First-principles data

a-InGaZnO (In:Ga:Zn = 3:2:1), O atom (bonded to 1 In and 2 Ga; 2.74 Å from the defect) at an O vacancy holding two H (charge 0; as two H on metals; the missing O was bonded to 1 In, 1 Ga and 1 Zn; nearest metals Ga at 1.8 Å, Zn at 1.9 Å, In at 2.2 Å, Ga at 3.2 Å and Ga at 3.5 Å)
functional: LAK on r2SCAN geometries
remark: such values missed their lab check; a learned potential made the glass
¹⁷O QCC (C_Q): 4.88 MHz

amorphous indium-gallium oxide (1:2 In:Ga), O atom (bonded to 3 Ga at 1.92 to 2.09 Å), undefected host, quenched structure no. 5
functional: HSE06 on r2SCAN geometries
remark: such values missed their lab check; a learned potential made the glass
¹⁷O QCC (C_Q): -3.51 MHz